Relaxed structures from a DFT study of Al on Si's site next to vanadium (V, which isn't a vacancy) on Si's site in SiC (P63mc); 4H polytype, on the Si site with 4 C at 1.89 to 1.90 Å and the Si site with 4 C at 1.88 to 1.89 Å

They can include metastable forms, forms that only their symmetry keeps from distorting, and reference structures, such as a clean host or a free molecule. Many lattices were held, and may come from another functional. Learned potentials proposed many of the starting structures, and made any amorphous part.

A supercell with the defect (1 Al, 80 C, 78 Si and 1 V atoms), relaxed in r2SCAN:
160
Lattice="-6.1558 10.6622 0 7.6948 -2.6655 -10.0772 -12.3116 -5.3311 0" pbc="T T T"
Si -4.607 2.67 -10.073
Si -1.55 2.67 -10.073
Si -3.079 5.319 -10.074
C -6.154 -5.329 -8.181
C -3.074 -5.329 -8.19
C -7.697 -2.664 -8.189
C -4.614 -2.662 -8.189
C -1.538 -2.664 -8.189
C 1.54 -2.664 -8.188
C 4.617 -2.667 -8.189
C -9.234 0 -8.189
C -6.158 0.001 -8.194
C -3.077 0.004 -8.196
C 0.001 0.001 -8.189
C 3.076 0.002 -8.189
C -10.774 2.663 -8.189
C -7.695 2.664 -8.194
C -4.626 2.661 -8.181
C -1.532 2.663 -8.179
C 1.539 2.666 -8.188
C -6.152 5.332 -8.196
C -3.077 5.339 -8.179
C 0 5.331 -8.19
Si -4.606 -6.225 -7.576
Si -3.074 -3.552 -7.555
Si 0.001 -3.555 -7.56
Si -6.155 -3.541 -7.575
Si -7.695 -0.885 -7.56
Si -4.615 -0.879 -7.565
Si -1.54 -0.886 -7.56
Si 1.535 -0.889 -7.559
Si 4.609 -0.893 -7.577
Si -9.232 1.777 -7.56
Si -6.157 1.777 -7.555
Si -3.078 1.781 -7.559
Si -0.001 1.777 -7.554
Si 3.074 1.779 -7.559
Si -7.686 4.44 -7.565
Si -4.614 4.441 -7.559
Si -1.541 4.442 -7.558
Si 1.537 4.443 -7.559
Si -3.081 7.107 -7.554
Si -0.002 7.104 -7.559
C -7.746 -6.247 -5.681
C -9.238 -3.552 -5.662
C -3.076 -3.551 -5.663
C -6.158 -3.492 -5.677
C -10.773 -0.888 -5.662
C -7.697 -0.881 -5.664
C -4.615 -0.87 -5.68
C -1.542 -0.886 -5.664
C 1.529 -0.889 -5.663
C -12.313 1.773 -5.662
C -9.23 1.774 -5.664
C -6.158 1.777 -5.663
C -3.077 1.781 -5.663
C 0 1.777 -5.658
C -10.721 4.412 -5.677
C -7.678 4.438 -5.68
C -4.614 4.442 -5.664
C -1.538 4.443 -5.661
C -6.155 7.108 -5.664
C -3.083 7.105 -5.658
V -6.151 -5.328 -5.074
Si -1.535 -2.663 -5.036
Si -7.715 -2.65 -5.025
Si -4.593 -2.632 -5.021
Si -9.235 0 -5.035
Si -6.153 0.006 -5.036
Si -3.076 0.008 -5.038
Si -0.008 0.002 -5.036
Si 3.052 0.009 -5.028
Si -10.77 2.642 -5.026
Si -7.689 2.667 -5.036
Si -4.617 2.665 -5.04
Si -1.54 2.667 -5.038
Si 1.533 2.668 -5.035
Si -9.193 5.337 -5.02
Si -6.147 5.331 -5.038
Si -3.078 5.326 -5.037
Si -0.001 5.325 -5.036
Si -4.621 7.996 -5.036
Si -1.544 7.971 -5.026
C -4.616 -2.58 -3.178
C -6.163 0.01 -3.15
C -7.688 2.655 -3.15
C -4.615 2.665 -3.151
C -12.404 5.276 -3.2
C -9.158 5.289 -3.178
C -6.137 5.331 -3.15
C -9.257 -5.332 -3.148
C -10.774 -2.665 -3.147
C -7.697 -2.661 -3.147
C -12.309 0 -3.148
C -9.234 0 -3.148
C -3.07 0.016 -3.15
C -0.007 -0.001 -3.148
C -13.862 2.646 -3.146
C -10.769 2.662 -3.147
C -1.536 2.67 -3.148
C -3.075 5.325 -3.148
C -7.696 7.996 -3.15
C -4.62 7.995 -3.149
Si -10.787 -4.442 -2.516
Si -7.724 -4.438 -2.528
Si -12.311 -1.776 -2.518
Si -9.235 -1.774 -2.514
Si -6.141 -1.766 -2.526
Si -3.085 -1.767 -2.526
Si -13.853 0.875 -2.515
Si -10.769 0.885 -2.515
Si -7.691 0.89 -2.519
Si -4.617 0.889 -2.522
Si -1.54 0.894 -2.52
Si -15.397 3.549 -2.518
Si -12.321 3.525 -2.526
Si -9.215 3.561 -2.526
Si -6.153 3.553 -2.522
Si -3.078 3.551 -2.52
Al -10.75 6.232 -2.528
Si -7.688 6.207 -2.525
Si -4.611 6.216 -2.519
Si -6.162 8.882 -2.519
C -10.775 -4.443 -0.623
C -12.31 -1.777 -0.623
C -9.233 -1.776 -0.623
C -6.152 -1.776 -0.627
C -13.85 0.886 -0.622
C -10.771 0.888 -0.622
C -7.693 0.889 -0.623
C -4.616 0.889 -0.625
C -1.539 0.889 -0.622
C -15.391 3.552 -0.627
C -12.313 3.554 -0.631
C -9.23 3.555 -0.628
C -6.155 3.554 -0.625
C -3.077 3.553 -0.622
C -13.85 6.217 -0.632
C -10.778 6.216 -0.551
C -7.695 6.218 -0.625
C -4.616 6.219 -0.623
C -9.235 8.884 -0.625
C -6.156 8.884 -0.623
Si -10.77 -2.665 -0.002
Si -7.688 -2.664 -0.008
Si -12.309 0.001 -0.001
Si -9.231 0.001 0.001
Si -6.155 -0.003 -0.002
Si -3.08 -0.005 -0.005
Si -0.002 -0.003 -0.004
Si -13.851 2.666 -0.004
Si -10.768 2.67 -0.008
Si -7.696 2.667 -0.002
Si -4.62 2.665 -0.005
Si -1.538 2.665 -0.007
Si -15.389 5.329 -0.005
Si -6.16 5.331 -0.002
Si -3.079 5.331 -0.003
Si -7.699 7.993 -0.005
Si -4.619 7.995 -0.002

A supercell with the defect (80 C, 79 Si and 1 V atoms, charge +1), relaxed in r2SCAN:
160
Lattice="-6.1558 10.6622 0 7.6948 -2.6655 -10.0772 -12.3116 -5.3311 0" pbc="T T T"
C -6.155 -5.328 -8.191
C -3.078 -5.33 -8.19
C -7.693 -2.665 -8.19
C -4.616 -2.665 -8.19
C -1.539 -2.665 -8.189
C 1.537 -2.663 -8.19
C 4.617 -2.659 -8.19
C -9.233 0 -8.189
C -6.157 0 -8.19
C -3.079 -0.001 -8.189
C 0 -0.002 -8.189
C 3.079 0.001 -8.19
C -1.537 2.63 -8.198
C -10.773 2.668 -8.189
C -7.698 2.665 -8.189
C -4.621 2.664 -8.189
C 1.544 2.664 -8.19
C -6.158 5.331 -8.189
C 0.028 5.348 -8.2
C -3.106 5.352 -8.199
Si -4.617 -6.214 -7.557
Si -6.154 -3.552 -7.558
Si -3.079 -3.553 -7.558
Si -0.003 -3.553 -7.556
Si -7.692 -0.891 -7.556
Si -4.621 -0.891 -7.557
Si -1.54 -0.89 -7.556
Si 1.542 -0.886 -7.555
Si 4.618 -0.878 -7.557
Si -9.235 1.778 -7.556
Si -6.165 1.772 -7.556
Si 3.086 1.775 -7.557
Si -7.701 4.441 -7.557
V -1.54 4.442 -7.554
Si -3.102 1.763 -7.547
Si 0.024 1.765 -7.547
Si -4.641 4.43 -7.548
Si 1.561 4.43 -7.548
Si -3.077 7.136 -7.547
Si -0.001 7.134 -7.548
C -7.696 -6.218 -5.664
C -9.234 -3.553 -5.663
C -6.157 -3.554 -5.664
C -3.079 -3.553 -5.664
C -10.768 -0.889 -5.661
C -7.694 -0.889 -5.663
C -4.619 -0.889 -5.663
C -1.54 -0.888 -5.662
C 1.539 -0.887 -5.663
C -12.312 1.783 -5.661
C -9.235 1.778 -5.662
C -6.158 1.777 -5.663
C -3.083 1.773 -5.66
C 0.003 1.775 -5.66
C -10.774 4.445 -5.664
C -7.698 4.443 -5.663
C -4.623 4.442 -5.661
C -6.157 7.109 -5.662
C -3.081 7.115 -5.66
C -1.54 4.443 -5.643
Si -9.233 -5.329 -5.037
Si -6.156 -5.329 -5.04
Si -10.767 -2.668 -5.032
Si -7.693 -2.665 -5.038
Si -4.618 -2.666 -5.041
Si -1.541 -2.666 -5.041
Si -12.284 0.017 -5.035
Si -9.225 0.003 -5.035
Si -6.156 0 -5.038
Si -3.081 -0.008 -5.037
Si 0 -0.006 -5.035
Si -1.54 2.635 -5.035
Si -13.851 2.674 -5.032
Si -10.767 2.672 -5.036
Si -7.696 2.667 -5.038
Si -4.623 2.662 -5.032
Si -9.235 5.333 -5.041
Si -6.165 5.333 -5.037
Si -3.106 5.348 -5.035
Si -4.623 8.002 -5.035
C -4.618 -2.666 -3.151
C -12.312 0 -3.153
C -3.079 0 -3.15
C -1.539 2.666 -3.154
C -12.313 5.33 -3.151
C -9.234 5.331 -3.151
C -6.156 5.33 -3.151
C -3.078 5.331 -3.154
C -7.695 7.996 -3.151
C -9.234 -5.331 -3.149
C -10.772 -2.666 -3.149
C -7.695 -2.666 -3.15
C -9.233 0 -3.149
C -6.156 0 -3.15
C 0 0 -3.149
C -13.851 2.667 -3.149
C -10.773 2.666 -3.149
C -7.695 2.665 -3.15
C -4.618 2.665 -3.149
C -4.617 7.997 -3.148
Si -10.771 -4.444 -2.518
Si -7.695 -4.443 -2.519
Si -12.309 -1.778 -2.52
Si -9.231 -1.777 -2.517
Si -6.156 -1.778 -2.524
Si -3.078 -1.776 -2.528
Si -13.85 0.89 -2.52
Si -10.768 0.89 -2.518
Si -7.694 0.888 -2.518
Si -4.618 0.887 -2.519
Si -1.538 0.885 -2.519
Si -15.39 3.555 -2.517
Si -12.311 3.555 -2.519
Si -9.233 3.553 -2.524
Si -6.157 3.553 -2.519
Si -3.079 3.553 -2.52
Si -10.775 6.218 -2.528
Si -7.694 6.218 -2.528
Si -4.619 6.221 -2.519
Si -6.156 8.885 -2.522
C -10.772 -4.443 -0.624
C -12.31 -1.777 -0.627
C -9.232 -1.777 -0.623
C -6.156 -1.777 -0.625
C -13.849 0.888 -0.627
C -10.771 0.889 -0.624
C -7.694 0.889 -0.623
C -4.616 0.889 -0.624
C -1.538 0.89 -0.625
C -15.39 3.554 -0.623
C -12.311 3.554 -0.624
C -9.233 3.553 -0.625
C -6.155 3.554 -0.624
C -3.077 3.555 -0.627
C -13.85 6.219 -0.623
C -10.774 6.219 -0.628
C -7.692 6.218 -0.629
C -4.616 6.219 -0.624
C -9.233 8.888 -0.629
C -6.155 8.886 -0.624
Si -13.849 -2.663 -0.002
Si -10.772 -2.665 -0.001
Si -7.697 -2.667 -0.002
Si -12.311 0 -0.002
Si -9.233 0 0
Si -6.155 0.002 -0.003
Si -3.078 0.006 -0.005
Si 0 0.003 -0.002
Si -13.851 2.664 -0.002
Si -10.775 2.665 -0.002
Si -7.692 2.664 -0.003
Si -4.615 2.666 -0.002
Si -15.391 5.33 0
Si -12.317 5.329 -0.004
Si -9.234 5.332 -0.03
Si -6.151 5.328 -0.004
Si -3.075 5.331 -0.002
Si -10.771 7.997 -0.031
Si -7.696 7.996 -0.03
Si -4.615 7.996 -0.002
